Calculated properties

Crystal  Symmetry  Theory  Formation energy [eV/atom]
ScTiAl6  P-6m2  r2SCAN  -0.4
TlCrPuO6  P-31c  r2SCAN+U  -2.0